Computed values

Task: estimate the MACE-MPA-0 (machine-learned potential) result for Ba4 Cu1 Pt2 Sb4 Zn1 (space group Imm2).
Answer: Voigt–Reuss–Hill shear modulus 23.23 GPa, VRH Young's modulus 59.18 GPa, largest normal-mode wavenumber at the simulation cell's Brillouin-zone center 162.2 1/cm, Hill-averaged Poisson ratio 0.274, longitudinal wave speed cL in a polycrystal 3.247 km s⁻¹ and transverse elastic wave velocity in the polycrystal 1.811 km s⁻¹

Task: estimate the PET-OMAD-S (machine-learned potential) result for Ga1 Sb3 Ti2 (space group P4̄m2).
Answer: Voigt–Reuss–Hill shear modulus 65.09 GPa, VRH Young's modulus 159.5 GPa, c11 154.6 GPa, c12 77.30 GPa, c13 54.58 GPa and c33 189.0 GPa

Q: What does PET-MAD-S 1.6 (machine-learned potential) give for As1 Cs2 F5 (space group I4mm)?
A: The Voigt–Reuss–Hill shear modulus is 7.56 GPa, the VRH Young's modulus is 19.87 GPa, the c11 is 26.87 GPa, the c12 is 11.37 GPa, the c13 is 14.02 GPa and the c33 is 29.29 GPa.

Q: What does r2SCAN give for Fe1 Nb3 Rh2 (space group P4/mmm) (remark: doubtful)?
A: The Voigt–Reuss–Hill shear modulus is 53.40 GPa, the VRH Young's modulus is 147.7 GPa, the c11 is 306.4 GPa, the c12 is 138.7 GPa, the c13 is 180.0 GPa and the c33 is 279.0 GPa.

Task: estimate the PET-OMat-S (machine-learned potential) result for CaRhGeSi2 (space group I4mm).
Answer: Voigt–Reuss–Hill shear modulus 25.26 GPa, VRH Young's modulus 69.50 GPa, c11 101.8 GPa, c12 86.67 GPa, c13 80.47 GPa and c33 152.6 GPa

Task: estimate the SevenNet-l3i5 (machine-learned potential) result for Al1 Co4 Ga5 Rh2 (space group I4/mmm).
Answer: Voigt–Reuss–Hill shear modulus 44.40 GPa, VRH Young's modulus 123.6 GPa, c11 259.0 GPa, c12 124.8 GPa, c13 179.8 GPa and c33 237.9 GPa

Q: What does PBEsol+D3 give for As2 Se1 Te2 (space group R3̄m)?
A: The Voigt–Reuss–Hill shear modulus is 33.45 GPa, the VRH Young's modulus is 83.26 GPa, the c11 is 114.4 GPa, the c12 is 26.06 GPa, the c13 is 38.01 GPa and the c33 is 66.68 GPa.

Task: estimate the PET-OMat-S (machine-learned potential) result for BaHgS2 (space group R-3m).
Answer: Voigt–Reuss–Hill shear modulus 4.34 GPa, VRH Young's modulus 12.33 GPa, c11 30.56 GPa, c12 18.18 GPa, c13 21.23 GPa and c33 62.73 GPa

Task: estimate the EAM (force field) result for Zr8Co2NiPd (space group P422).
Answer: Voigt–Reuss–Hill shear modulus 28.97 GPa, VRH Young's modulus 80.77 GPa, largest normal-mode wavenumber at the simulation cell's Brillouin-zone center 259.1 1/cm, E_mix (ref. Zr₄CoNi and Zr₄CoPd, both I422) -2.916 meV/atom, Hill-averaged Poisson ratio 0.394 and longitudinal wave speed cL in a polycrystal 4.728 km s⁻¹

Q: What does PET-OMat-S (machine-learned potential) give for Al1 Cd1 In1 Se4 (space group I4̄)?
A: The Voigt–Reuss–Hill shear modulus is 15.79 GPa, the VRH Young's modulus is 39.94 GPa, the c11 is 41.81 GPa, the c12 is 17.47 GPa, the c13 is 23.91 GPa and the c33 is 40.93 GPa.

Task: estimate the MACE-MPA-0 (machine-learned potential) result for WGa3 (space group Pmm2).
Answer: Voigt–Reuss–Hill shear modulus 38.97 GPa, VRH Young's modulus 107.5 GPa, Hill-averaged Poisson ratio 0.379, longitudinal wave speed cL in a polycrystal 4.384 km s⁻¹, transverse elastic wave velocity in the polycrystal 1.937 km s⁻¹ and ΘD (elastic) 259.9 K

Q: What does PBEsol give for Fe1 Ge1 K2 Te4 (space group I4̄2m)?
A: The Voigt–Reuss–Hill shear modulus is 10.05 GPa, the VRH Young's modulus is 25.86 GPa, the c11 is 32.24 GPa, the c12 is 13.78 GPa, the c13 is 9.19 GPa and the c33 is 56.58 GPa.

Task: estimate the PET-OMat-S (machine-learned potential) result for ReSn4 (space group I4/mmm).
Answer: Voigt–Reuss–Hill shear modulus 27.25 GPa, VRH Young's modulus 72.62 GPa, largest normal-mode wavenumber at the simulation cell's Brillouin-zone center 178.3 1/cm, Hill-averaged Poisson ratio 0.333, longitudinal wave speed cL in a polycrystal 3.565 km s⁻¹ and transverse elastic wave velocity in the polycrystal 1.786 km s⁻¹

Task: estimate the PET-OMat-S (machine-learned potential) result for Mo3 O12 W1 (space group P1).
Answer: Voigt–Reuss–Hill shear modulus 30.32 GPa, VRH Young's modulus 73.06 GPa, largest normal-mode wavenumber at the simulation cell's Brillouin-zone center 964.8 1/cm, E_mix (ref. WO₃ and MoO₃, both P21/c) 8.958 meV/atom, Hill-averaged Poisson ratio 0.205 and longitudinal wave speed cL in a polycrystal 4.076 km s⁻¹

Q: What does PET-OMat-S (machine-learned potential) give for Au4 Ge3 Sc4 Sn1 (space group P4̄3m)?
A: The Voigt–Reuss–Hill shear modulus is 36.02 GPa, the VRH Young's modulus is 95.44 GPa, the largest normal-mode wavenumber at the simulation cell's Brillouin-zone center is 237.5 1/cm, the E_mix (ref. ScAuSn and ScAuGe, both F4̄3m) is 9.379 meV/atom, the Hill-averaged Poisson ratio is 0.325 and the longitudinal wave speed cL in a polycrystal is 4.046 km s⁻¹.

Q: What does MACE-MPA-0 (machine-learned potential) give for Cu2CdSiTe3Se (space group Cm)?
A: The Voigt–Reuss–Hill shear modulus is 19.01 GPa, the VRH Young's modulus is 50.29 GPa, the Hill-averaged Poisson ratio is 0.323, the longitudinal wave speed cL in a polycrystal is 3.635 km s⁻¹, the transverse elastic wave velocity in the polycrystal is 1.860 km s⁻¹ and the ΘD (elastic) is 205.4 K.

Q: What does Stillinger-Weber (force field) give for Cd6S2Se3Te (space group P3m1)?
A: The Voigt–Reuss–Hill shear modulus is 30.66 GPa, the VRH Young's modulus is 77.14 GPa, the c11 is 94.14 GPa, the c12 is 33.33 GPa, the c13 is 30.32 GPa and the c33 is 102.2 GPa.

Q: What does SevenNet-0 (machine-learned potential) give for Ti2TaMo3 (space group P2/m)?
A: The Voigt–Reuss–Hill shear modulus is 33.73 GPa, the VRH Young's modulus is 95.54 GPa, the Hill-averaged Poisson ratio is 0.416, the longitudinal wave speed cL in a polycrystal is 4.965 km s⁻¹, the transverse elastic wave velocity in the polycrystal is 1.881 km s⁻¹ and the ΘD (elastic) is 250.1 K.

Task: estimate the PET-OMAD-S+D3(BJ) (machine-learned potential) result for Hg2 Mg1 Te6 Zn3 (space group P3m1).
Answer: Voigt–Reuss–Hill shear modulus 13.88 GPa, VRH Young's modulus 37.93 GPa, c11 66.25 GPa, c12 41.20 GPa, c13 31.38 GPa and c33 86.80 GPa

Task: estimate the MACE-MPA-0 (machine-learned potential) result for Al2CO (space group R-3m).
Answer: Voigt–Reuss–Hill shear modulus 82.84 GPa, VRH Young's modulus 215.8 GPa, c11 309.5 GPa, c12 162.0 GPa, c13 84.05 GPa and c33 363.1 GPa

Q: What does SevenNet-0 (machine-learned potential) give for Al2 Co3 Si1 (space group P4/mmm)?
A: The Voigt–Reuss–Hill shear modulus is 73.08 GPa, the VRH Young's modulus is 194.9 GPa, the c11 is 247.5 GPa, the c12 is 172.8 GPa, the c13 is 167.3 GPa and the c33 is 248.0 GPa.

Task: estimate the PBEsol result for Au1 Ca1 Si1 (space group Pmma).
Answer: Voigt–Reuss–Hill shear modulus 25.45 GPa, VRH Young's modulus 68.06 GPa, Drude plasma energy ħω_p averaged over directions 4.448 eV, directionally averaged resistivity–mean free path product 18.55 10⁻¹⁶ Ω m², Hill-averaged Poisson ratio 0.337 and longitudinal wave speed cL in a polycrystal 3.895 km s⁻¹

Task: estimate the PET-OMat-S (machine-learned potential) result for In3 P1 Sb2 (space group P3m1).
Answer: Voigt–Reuss–Hill shear modulus 20.29 GPa, VRH Young's modulus 52.30 GPa, c11 73.05 GPa, c12 28.88 GPa, c13 20.70 GPa and c33 84.67 GPa

Q: What does PET-MAD-S 1.6 (machine-learned potential) give for Ca1 In2 La4 N2 Sr1 (space group I4/mmm)?
A: The Voigt–Reuss–Hill shear modulus is 40.80 GPa, the VRH Young's modulus is 101.2 GPa, the largest normal-mode wavenumber at the simulation cell's Brillouin-zone center is 354.2 1/cm, the Hill-averaged Poisson ratio is 0.240, the longitudinal wave speed cL in a polycrystal is 4.497 km s⁻¹ and the transverse elastic wave velocity in the polycrystal is 2.629 km s⁻¹.